DFT results

Compound	Symmetry	Case	Method	Result
PdRuSi4	No. 166	-	MACE-MPA-0 (machine-learned potential)	volume 16 Å³/atom
In2GaSb2As	Cm	Al substituting for Ga, 1 in 6	PBE	lattice constant a 14.86 Å; lattice constant b 4.479 Å; lattice constant c 6.365 Å; mean distance from the doped site to its 4 nearest neighbours 2.652 Å; change in volume per atom -0.019 %
GeMg2O6Sn	No. 146	-	rigid-ion Morse (force field)	shear modulus (Hill average) 78.96 GPa; Young's modulus (Hill average) 204.3 GPa; highest zone-centre vibration of the computed cell 805.3 cm⁻¹; energy of mixing from MgSnO3 and MgGeO3 in the R-3 structure 9.737 meV/atom; Poisson's ratio (Hill average) 0.294; longitudinal speed of sound in a polycrystal 7.188 km/s
Sb2Te3	R-3m	sheet, 2 layers	HSE06	ionization energy 4.8 eV
CoO2Pt delafossite (11-20) surface	-	4.2-Å-thick slab	r2SCAN	density of states within about 0.2 eV of the Fermi level 0.519 states/eV per atom; spin polarisation near the Fermi level 44.06 %; largest spin moment on one atom 2.179 μB
AlAs	-	(110) film, about 14 Å thick, with Sb for the outermost As	r2SCAN	ionization energy 5.0 eV
GaIn5P5Sb	No. 156	-	PET-OMat-S (machine-learned potential)	energy of formation -0.2 eV/atom
GeRu2Si	No. 4	-	PET-OMat-S (machine-learned potential)	lowest optical phonon at the zone centre (negative if imaginary) 122.9 cm⁻¹
B2N3Sc (100) surface	No. 12	10.9-Å-thick slab	PBE	surface energy 0.2 J/m2
HLiO	No. 129	two-dimensional structure, 1 layer thick	LDA	energy of formation -1.8 eV/atom
CuPt-ordered AsGa2P	-	-	PBE	energy of formation -0.4 eV/atom
CdGa2Se4	No. 111	-	PBEsol	highest zone-centre vibration of the computed cell 265.4 cm⁻¹
B1 CTa	-	vanadium dopant on a Ta site, on 1 of 16 sublattice sites	PBEsol	density of states within about 0.4 eV of the Fermi level 0.346 states/eV per atom
AlIn5Sb6	No. 25	neutral vacant In site (VIn) (site 3 of 3), 24-atom cell, μi = μi(pure element)	MACE-MPA-0 (machine-learned potential)	defect formation energy 1.3 eV
I6InTl5	-	two-dimensional structure	PBE	mean distance to the nearest neighbour 3.312 Å; height between the outermost atoms 3.401 Å; lattice constant a 7.072 Å; lattice constant b 21.19 Å; mean distance from In to its 5 nearest neighbours 3.474 Å; mean distance from Tl to its 5 nearest neighbours 3.493 Å
Mg2O4Sn (100) surface	No. 55	13.0-Å-thick slab	r2SCAN	computed band gap 2.3 eV